HSE06 on r2SCAN geometries run on amorphous InGaZnO4 (cooled at 3 K/ps), O atom (bonded to 1 In, 1 Ga and 1 Zn; 3.64 Å from the defect) at an O vacancy (charge +2; the missing O was bonded to 2 In and 2 Zn; nearest metals Zn at 2.1 Å, In at 2.2 Å, In at 2.3 Å, Zn at 2.5 Å and Ga at 2.7 Å) (remark: such values missed their lab check; a learned potential made the glass; includes a lasting rearrangement of the glass) finished: nuclear quadrupole coupling constant C_Q of ¹⁷O = 3.83 MHz